Compound; Space group; Case; measured; Method; Remark; Result
trigonal CdBe7S5Se3; P3m1; -; -; DFT-PBEsol; -; softest optical mode frequency at q = 0 (negative if unstable) 38.07 1/cm
rhombohedral Lu2BiPO6; R3m; -; -; r2SCAN+rVV10; -; formation energy per atom -2.66 eV atom⁻¹
TaSe2; R-3m; +1% biaxial strain in the (0001) plane; -; HSE06+D3(BJ); -; "electronic density of states near the Fermi level (within about 0.2 eV) 0.429 states/eV per atom; average band velocity magnitude at EF 6.288 10⁵ m/s; strain energy 2.109 meV/atom; direction-averaged in-plane stress σip (positive for tension) 1.696 GPa"
orthorhombic SiH3Cl; Cmc21; P = 4 GPa; -; r2SCAN+D3(BJ); -; softest optical mode frequency at q = 0 (negative if unstable) 72.20 1/cm
orthorhombic ordered AlAs0.5Sb0.5; Pmn21; -; -; DFT-PBEsol; -; "hole effective mass (harmonic mean over directions) 0.333 m_0; polycrystalline shear modulus in the Voigt-Reuss-Hill approximation 33.58 GPa; polycrystalline Young's modulus (Hill) 85.24 GPa; Voigt-Reuss-Hill Poisson ratio ν_VRH 0.269; Vickers hardness (empirical model) 5.070 GPa"
monoclinic MgCu2SiSeTe3; Cm; biaxially strained by +0.75% in the (001) plane; -; DFT-PBEsol; -; average volume per atom 25.8 Å³/atom
orthorhombic Ni2Te; Cmcm; -; -; r2SCAN+rVV10; -; average volume per atom 17.3 Å³/atom
orthorhombic Ca4Co2NiPtN4; Fmmm; -; -; DFT-r2SCAN; -; "electronic density of states near the Fermi level (within about 0.4 eV) 0.510 states/eV per atom; frequency of the highest optical mode at Γ in the computed cell 915.5 1/cm; alloy formation enthalpy from the Pmmm parent compounds Ca2CoNiN2 and Ca2CoPtN2 -12.19 meV/atom"
rhombohedral Mg2CdHg4S7; R3m; biaxially strained by +1.5% in the (0001) plane; -; DFT-HSE06; without LO-TO splitting; highest-frequency Γ mode without LO–TO splitting 378 1/cm
cubic TiTaWAl; F-43m; -; -; DFT-r2SCAN; -; formation energy per atom -0.22 eV atom⁻¹
B2 CoSi; -; under biaxial strain of -2.25% in the (001) plane, other dimensions fixed; -; DFT-PBEsol; -; total magnetic moment per atom 0.21 μB/atom
TiTaWMo; Pm; -; -; DFT-PBEsol; -; "electronic density of states near the Fermi level (within about 0.2 eV) 1.024 states/eV per atom; average band velocity magnitude at EF 3.999 10⁵ m/s; polycrystalline shear modulus in the Voigt-Reuss-Hill approximation 70.79 GPa; polycrystalline Young's modulus (Hill) 192.1 GPa; isotropically averaged Drude plasma energy 6.248 eV; direction-averaged ρλ 6.548 10⁻¹⁶ Ω m²"
tetragonal NaGaO2; I-42d; under biaxial strain of -3% in the (100) plane, other dimensions fixed; -; DFT-r2SCAN; -; computed minimum direct band gap 3.624 eV
BeZn3Te3S; Cm; -; -; BLYP; -; hole effective mass (harmonic mean over directions) 0.270 m_0
monoclinic Ba4SrAu2S2O6; C2/m; -; -; DFT-PBEsol; -; formation energy per atom -1.78 eV atom⁻¹
rock-salt HfN; -; +1.8% shear deformation between [110] and [001]; -; PET-OMAD-S (machine-learned potential); without LO-TO splitting; highest-frequency Γ mode without LO–TO splitting 522 1/cm
trigonal Ca2SF2; P-3m1; +1.5% shear deformation between [0001] and [1-100]; -; DFT (LDA); -; "strain energy 0.619 meV/atom; tangential stress 0.827 GPa"
orthorhombic Hf3Rh6Zn2Ga; Immm; -; -; OFR2; -; electronic density of states near the Fermi level (within about 0.4 eV) 0.460 states/eV per atom
cubic ZrIrCoAl; F-43m; -; -; PET-OMat-S (machine-learned potential); -; "polycrystalline longitudinal sound velocity 5.103 km/s; polycrystalline shear wave velocity 2.453 km/s; elastic-constant Debye temperature TD 331.2 K"
cubic ErMnCo4; F-43m; -; -; DFT-HSE06; -; total magnetic moment per atom 2.25 μB/atom
tetragonal ordered Ti3Mo1.5W0.5Al; I4mm; -; -; BEEF-vdW; -; "electronic density of states near the Fermi level (within about 0.4 eV) 1.058 states/eV per atom; alloy formation enthalpy from the P4/mmm parent compounds Ti3Mo2Al and Ti3W2Al 0.559 meV/atom"
monoclinic ordered CdPbAs0.5PSb0.5; C2; -; -; optB86b-vdW; -; computed bandgap energy 0.00 eV
cubic WIr3; Pm-3m; -; -; DFT-HSE06; -; "electronic density of states near the Fermi level (within about 0.2 eV) 0.531 states/eV per atom; average band velocity magnitude at EF 5.446 10⁵ m/s"
SrVF6; R-3m; -; -; DFT-PBEsol; -; total magnetic moment per atom 0.12 μB/atom
Sc2InN3; P-3m1; -2.4% biaxial strain in the (0001) plane; -; DFT-r2SCAN; -; "strain energy 21.96 meV/atom; direction-averaged in-plane stress σip (positive for tension) -12.45 GPa"
tetragonal Nb3Ag2; I4/mmm; -; -; MACE-MPA-0 (machine-learned potential); -; "polycrystalline shear modulus in the Voigt-Reuss-Hill approximation 45.38 GPa; polycrystalline Young's modulus (Hill) 121.6 GPa; c11 184.2 GPa; c12 125.7 GPa; c13 100.4 GPa; c33 143.0 GPa"
trigonal ordered Hf0.6Zr0.4S1.2Se0.8; P3m1; P = 1 GPa; -; HSE06+D3(BJ); -; computed minimum direct band gap 1.370 eV
Pb2SnSeS2; C2/c; -; -; DFT-HSE06; -; formation energy per atom -0.50 eV atom⁻¹
orthorhombic Hf3NbC2N2; Cmmm; -; -; LAK; -; electronic density of states near the Fermi level (within about 0.2 eV) 0.284 states/eV per atom
half-Heusler ScPtSb; -; -; -; DFT-PBEsol; -; bulk elastic modulus 126 GPa
monoclinic ordered Hf0.5Ti0.5SeTe; P2/m; -; -; PBEsol+DMFT; -; "largest lasting magnetic moment of any d shell in the paramagnetic regime 0.118 μB; maximum equal-time d-shell moment 1.506 μB; QP mass enhancement 1.116"
CuNbO3; C2/m; +1.6% biaxial strain in the (001) plane; unstrained CuNbO3 (C2/m): band gap = 2.0 eV (approximate value); DD-r2SCANH; -; computed bandgap energy 2.41 eV